compound; symmetry; theory; result
Li4AgCuSb2; R3m; PBE; ΔE_f -0.4 eV atom⁻¹
Lu2Co12P7; P-6; PBE; "unit-cell parameter a 8.968 Å; length of lattice vector c 3.553 Å"